First-principles data

Crystal & Space group & System & Theory & Remark & Result \\
\hline
HCHO(ads) → HCO(ads) + H(ads) on Ru(0001) with 1.3 nm⁻² of preadsorbed hexafluoroacetylacetonate & - & 1.59 nm² cell, hfac: hexafluoroacetylacetonate & RPBE//rev-vdW-DF2 & the clean surface's cell may differ in width & change in transition-state energy from the clean surface, with both energies relative to the gas -0.01 eV \\
SiCl$_2$ adsorbate on the Si termination of HfSi(210) (axis convention b < c < a) & - & - & rev-vdW-DF2 & this method missed its lab check & adsorption energy E$_{ads}$ (negative = bound) -2.66 eV; energy of formation from HCl(g), SiH$_4$(g) and H$_2$(g) -2.86 eV \\
a-SiCN:H with 21 at.% H (modeled as Si$_{46}$N$_{32}$C$_{26}$H$_{28}$) & - & one H2O molecule, at one cell's bottleneck, in a ring of 10 Si, 6 C and 4 N atoms, centred 1.71 Å from the nearest atom of the undisturbed glass, closest contact H to H 1.60 Å & PBE0-D3(BJ) on r2SCAN+rVV10 geometries & not checked against measurements; the glass is a bond-switching model; for the intact gas, which may also react with the glass & permeation energy barrier ΔE$_{perm}$ (top of the easiest pathway through the glass, with the free gas as zero) -0.06 eV; migration energy E$_m$ (deepest site to the peak of the lowest-barrier path across the glass) 1.15 eV \\
w-AlN & - & S-Zr pair ($\mathrm{S_{N}}$–$\mathrm{Zr_{Al}}$), ground-state configuration in each charge state & DD-r2SCAN & not checked against measurements & defect relaxation volume in charge state -1 at E$_F$ = E$_{VBM}$ 23.5 Å3; charge-state -1 relaxation volume, Fermi level pinned to the conduction band edge 16.5 Å3; formation energy shift per percent of tensile biaxial (001) strain, q = -1, at E$_F$ = E$_V$ -570 meV/%; rate of change of the formation energy with uniaxial-stress tensile strain along [100], q = -1, Fermi energy at the valence band edge, lowest value over orientations -216 meV/%; strain coefficient of the formation energy (tension positive) for uniaxial loading along [100] with free lateral relaxation, most positive over orientations, charge -1, Fermi level at E$_V$ -196 meV/% \\
the aqueous cleavage of the Si-N bond of Si(NHSiH3)2(NH2)-NH2 (a cluster model of silicon nitride) by two HF & - & 3 further explicit waters, etchant at 1 mol/L, its parts already together, associative path & B3LYP-D4/C-PCM & this method missed its lab check; ωB97M-V's Si-N barriers are far below those from measured etch rates & free energy rise between the two structures that determine the ωB97M-V barrier (25 °C) 32.8 kJ/mol \\
aqueous conversion of [Fe(C6H6NO6)(H2O)2] (distorted octahedral, sextet, ligand bound by 1 amine N and 3 carboxyl O) to [Fe(C6H6NO6)(H2O)] (trigonal bipyramidal, sextet, ligand bound by 1 amine N and 3 carboxyl O) & - & balanced by liquid water; ligand, in any protonation state: nitrilotriacetate & ωB97M-V/SMD//B3LYP-D4 with no outer waters & not checked against measurements & Gibbs energy change under standard-state conditions at 25 °C 15.9 kJ/mol \\
bixbyite In2O3 & Ia-3 & Al on In's site next to Zn on In's site, charge 0, spin 1/2, on the In site with 6 O at a mean 2.18 Å and the In site with 6 O at a mean 2.19 Å, about C1 symmetry, nucleus: Al with 6 O at 1.91 to 2.02 Å, part of the defect, 1.99 Å from the atom with the most spin & HSE06 & a lower, rearranged state exists & e²qQ/h of ²⁷Al 4.47 MHz; EFG asymmetry parameter η 0.84; N↑ − N↓ in the atom's Voronoi cell -0.009 electrons; local s-channel spin population (PAW-sphere projection) -0.002 electrons; site-projected net spin of p character (PAW sphere) -0.004 electrons; d-projected spin magnetization within the atom's PAW sphere -0.002 electrons \\
AuAl$_2$ & Fm$\bar{3}$m & free-standing [100] nanowire (d = 0.83 nm), 18-atom Al$_{12}$Au$_6$ repeat unit & r2SCAN & - & electronic density of states at the Fermi energy, N(E$_F$) 0.361 states/(eV atom) \\
α-quartz SiO2(10-10) with 7.6 vicinal silanols per nm², after replacing 5.3 OH per nm² by Cl & - & 1.31 nm² surface cell & r2SCAN+rVV10 & - & vacuum level offset between the modified and unmodified surfaces (modified minus unmodified), referenced to the bulk-like region of the slab 0.17 eV \\
aqueous hydrolysis of the Si-O bond of SiF$_2$-O in the ring SiF$_2$O(SiH$_2$O) (a cluster model of strained SiO$_2$), assisted by H$_3$PO$_4$ & - & 3 additional explicit H₂O, etchant at 1 mol L⁻¹, alternative pathway (associative) rather than the lowest found & ωB97M-V/SMD//B3LYP-D4 & this method missed its lab check; rough, as a constrained structure stands in for a saddle & effective activation Gibbs energy at 25 °C (maximum rise above the lowest preceding minimum, reactants included) 29.7 kJ/mol \\
In-Ga-O in the amorphous phase (In:Ga at. ratio 1:2) & - & In atom (bonded to 5 O at 2.09 to 2.24 Å), sample 5, generated by quenching, no defect introduced & r2SCAN & such values missed their lab check, which had only other elements; a learned potential made the glass & ¹¹⁵In nuclear quadrupole coupling constant (C_Q) 327 MHz; EFG asymmetry parameter η 0.20 \\
atomic B adsorbed on Mo(321) precovered with 16.2 B per nm² & - & 1.11 nm² cell & rev-vdW-DF2 & the search may have missed a lower arrangement of the layer & nearest-neighbour distance from adsorbate B to surface B 1.62 Å; nearest surface Mo distance from adsorbate B 2.33 Å \\
In-Zn-O in the amorphous phase (In:Zn at. ratio 1:1) & - & Zn atom (bonded to 4 O at 1.88 to 1.97 Å), sample 7, generated by quenching, no defect introduced & r2SCAN & such values missed their lab check; a learned potential made the glass & ⁶⁷Zn NQCC (C_Q) 21.5 MHz; EFG asymmetry parameter η 0.67 \\
monoclinic ZrO$_2$($\bar{1}$11) hydroxylated to 4.5 bridged OH groups/nm² & - & Si atom (bonded to 4 F, and to 2 O of the surface) of intact adsorbed SiF4, surface coverage 0.75 nm⁻² & HSE06 ΔSCF on r2SCAN+rVV10 geometries & not checked against measurements; a bond of the surface opens & XPS chemical shift of Si 2p3/2 vs. Si bonded to 4 F in SiF$_4$(g) -3.96 eV \\
Si(111) with a full monolayer of OH groups in on-top sites & - & band of the Si-O stretch of OH bonded to Hf and Si (2 modes per cell) at the reacting site after the step O-H* + HfCl4 → O-HfCl3* + HCl, cell area 1.2 nm² & r2SCAN+rVV10 & an idealized termination; the product may have lower forms & average length of the stretching bonds 1.725 Å; Cartesian force constant of the bonded pair projected onto the bond axis 15.8 eV/Å² \\
bare rutile SnO2(110) & - & ordered monolayer of the carboxylic acid C8H8O2 (R-COOH → RCOO* + H*, R = benzyl, H* on a surface anion) & r2SCAN+rVV10 on rev-vdW-DF2 geometries & not checked against measurements; sensitive to the slab's thickness; a small difference, which magnifies errors; at one density or more, not every molecule is bonded to the surface; at one density or more, protons moved, so the layer isn't quite the equation's product & reaction energy ΔE$_r$ per molecule inserted into the monolayer (from 3.11 to 4.66 molecules/nm², negative if downhill) -1.0 eV \\
the transition state for diffusion of P into the Ni/Si-terminated NiSi(111) surface & - & axes b < a < c, 1.3 P atoms/nm², between its most stable site up to 2.15 Å deep and that 2.15 to 4.3 Å deep & rev-vdW-DF2 & the saddle leads to a state with a displaced host atom & height h of P above the top atoms of the bare surface -3.87 Å; nearest-neighbor P–Ni distance 2.21 Å \\
In-Zn-O in the amorphous phase (In:Zn at. ratio 5:1) & - & In atom (bonded to 6 O; 2.84 Å from the defect) at an O vacancy holding two H (charge +2; as one H on metal and a hydroxyl; the missing O was bonded to 3 In; nearest metals In at 1.9 Å, In at 2.2 Å, In at 2.7 Å, In at 3.1 Å and In at 3.3 Å) & HSE06 on r2SCAN geometries & such values missed their lab check, which had only other elements; a learned potential made the glass & ¹¹⁵In nuclear quadrupole coupling constant (C_Q) 214 MHz \\
pre-reaction complex of the gas-phase protolysis Ti(CH$_3$O)$_3$Cl + CH$_3$OH → Ti(CH$_3$O)$_4$ + HCl & - & singlet state & ωB97M-V//ωB97X-D3(BJ) & not checked against measurements & enthalpy at 298 K with respect to the infinitely separated reactants -44.4 kJ/mol \\
wurtzite ZnO & P6$_3$mc & Mo dopant on a Zn site ($\mathrm{Mo_{Zn}}$), charge +2, spin 1, about C3v symmetry, nucleus: Mo with 5 O at 1.91 to 2.19 Å, part of the defect and with the most spin & DD-PBE0 on HSE06 geometries & not checked against measurements & molybdenum-95 NQCC 6.64 MHz \\
C$_6$H$_6$* + O* → cyclo[CCHCHCHCHCH]* + OH* on the Rh(100) surface & - & - & harmonic transition-state theory on optB88-vdW//rev-vdW-DF2 & the same calculation in rev-vdW-DF2 missed its lab check on barriers & 200 °C forward rate constant per site at unit coverages, log10(k/s⁻¹) -0.9; 300 °C forward rate constant per site at unit coverages, log10(k/s⁻¹) 1.3; 400 °C forward rate constant per site at unit coverages, log10(k/s⁻¹) 2.9; 300 °C reverse rate constant per site at unit coverages, log10(k/s⁻¹) 9.5 \\
clean β-Si$_3$N$_4$(10$\bar{1}$0) slab & - & C atom (in C2H3O2; bonded to 3 H and C) of reacted acetic acid (split into C2H3O2 (on Si) and H (on N)), surface coverage 0.76 nm⁻² & r2SCAN+rVV10 & other products may be lower & length of the C–H bond 1.09 Å; d(C–C) 1.48 Å; vertical offset Δz from the highest non-H atom of the pre-adsorption surface 4.1 Å \\
uncovered Nb(100) substrate & - & recoil ejection of Nb from the surface, outermost niobium atom, bonded to 9 Nb neighbors in the surface, launched outward along the normal with 7.7 eV, 0.87 nm² surface cell at 0 K, one trajectory & r2SCAN molecular dynamics & - & atomic-sphere-projected spin magnetic moment of the niobium at 14.4 fs into the trajectory 1.61 μB; atomic-sphere-projected spin magnetic moment of the niobium at 26.64 fs into the trajectory 2.42 μB; atomic-sphere-projected spin magnetic moment of the niobium at 43.04 fs into the trajectory 2.86 μB; atomic-sphere-projected spin magnetic moment of the niobium at 62.16 fs into the trajectory 3.10 μB; atomic-sphere-projected spin magnetic moment of the niobium at 80.99 fs into the trajectory 3.24 μB; atomic-sphere-projected spin magnetic moment of the niobium at 108.39 fs into the trajectory 3.32 μB \\
4H-SiC & P6$_3$mc & Ge-Ti pair ($\mathrm{Ge_{Si}}$–$\mathrm{Ti_{Si}}$), on a hexagonal Si lattice site and a quasi-cubic Si lattice site, respectively, total spin moment 0 μB in the 0 charge state and 1 μB in the -1 charge state & r2SCAN & the pair isn't bound at some charges; one charge would lose its carrier to a band & ΔQ (0/-1) 0.96 amu^½ Å; largest single-atom relaxation between charge states 0 and -1 0.10 Å \\
BiSbTe3 & P2/m & Ga on Sb's site, an ordered alloy & DD-RSH-CAM & a further charge may be stable; a charge may not be stable; this method missed its lab check & highest stable defect charge state 0.00 e \\
Zn_Ti substitutional defect in amorphous Ti$_{35}$Al$_{15}$N$_{50}$ & - & arithmetic mean over sites & r2SCAN & a learned potential made the glass & net Bader charge of Zn 0.89 e; V$_B$(Zn) 11.2 Å3; local moment on the Zn atom 0 μB; minimum interatomic distance to Zn 2.02 Å \\
solid Mg2(hmds)2(C7H12N3)2 (C7H12N3 has SMILES C1CN=C2[N-]CCCN2C1) & - & molecular crystal, space group Pbca, 4 formula units per primitive cell, an ordered model of a disordered crystal & rev-vdW-DF2 & - & volumetric mass density 1.188 g/cm³; shortest of the three unit-cell edge lengths 12.179 Å; second-shortest cell length 16.606 Å; longest unit-cell edge 17.852 Å \\
In-Zn-O in the amorphous phase (In:Zn at. ratio 1:2) & - & O atom (bonded to 1 In and 3 Zn; 3.14 Å from the defect) at an O vacancy (charge 0; the missing O was bonded to 3 Zn; nearest metals Zn at 1.5 Å, Zn at 1.7 Å, Zn at 1.7 Å, Zn at 2.9 Å and Zn at 3.2 Å) & HSE06 on r2SCAN geometries & such values missed their lab check; a learned potential made the glass & NQCC C_Q for ¹⁷O 1.17 MHz \\
clean β2(2×4) reconstruction of GaAs(001) & - & neutral N atom on As's site, 2.55 nm² surface cell & r2SCAN+rVV10 & - & mean N–host bond length with N in the top atomic layer 1.91 Å; mean length of the N atom's bonds to the host (in the third atomic layer (a fourfold site)) 2.02 Å; mean length of the N atom's bonds to the host (in the third atomic layer (a threefold site next to one anion)) 1.91 Å; mean length of the N atom's bonds to the host in the fifth atomic layer 2.04 Å; mean length of the N atom's bonds to the host (in the seventh atomic layer) 2.05 Å \\
an extra Ti atom in amorphous In2O3 & - & charge +4, Fermi level at mid-gap, mean over cells' lowest sites & PBEsol on r2SCAN geometries & not checked against measurements; a learned potential made the glass & solution energy with bulk titanium as the reference state -9.63 eV; solution energy relative to a free Ti atom -15.45 eV \\
C on Ga's site with added H near the interface of Al2O3 on GaN(0001) & - & 3.3 Å from the Al$_2$O$_3$/Ga-face GaN(0001) interface (interface 1), on the GaN side & HISS & one site in one model; the passivant doesn't stay bonded at the defect; includes a wider rearrangement of the stack; involves a charge at which the stack's own anions bond to each other; the same calculation in HSE06 missed its lab check & ε(+4/+2) − E$_{VBM}$, GaN 1.21 eV \\
am-HfO$_2$ with a surface F concentration of 6.7 at./nm² & - & F atom (bonded to 2 Hf of the surface) of reacted F2 (split into 2 × F (on Hf)), surface coverage 0.84 nm⁻² & r2SCAN+rVV10 & one small patch, and a learned potential made the glass; the surface is metastable, as it has a lower form; other products may be lower & shortest F(adsorbate)–Hf(surface) bond length 2.08 Å; maximum F–Hf bond distance to the substrate 2.34 Å; vertical offset Δz from the highest non-H atom of the pre-adsorption surface -2.6 Å \\